DFT results

Calculations on interstitial Hf in zinc-blende InP [F-43m] (in the lowest form on its migration path) with r2SCAN meta-GGA (remark: this method missed its lab check) yield a diagonal component of the isotropic elastic dipole tensor, P_11 = P_22 = P_33 (charge state +4, E_F at VBM, positive for lattice expansion) of 16.2 eV.

Calculations on a surface O atom (bonded to Si, and to Al of the adsorbate; 0.3 Å below the adsorbate-free surface's top heavy atom) beside the adsorbed product of the step O-AlMe2* + N2H4 → O-AlMe(NHNH2)* + CH4 (earlier: AlMe3 monomer binds at O-H and loses Me as CH4) on (101) surface of α-cristobalite SiO₂ with a single-silanol density of 4.9 nm⁻² (surface coverage 0.61 nm⁻²) with r2SCAN ΔSCF on r2SCAN+rVV10 geometries (remark: its lab check passed, but had no case like this; the product may have lower forms) yield a BE(O 1s) relative to E_vac of the surface prior to adsorption (single-line experimental calibration) of 536.84 eV, an O 1s relative binding energy (substrate line set to zero) of -1.13 eV, an initial-state O 1s chemical shift referenced to the substrate signal of -1.03 eV and an O 1s core-level shift from the substrate line (final-state part only) of -0.10 eV.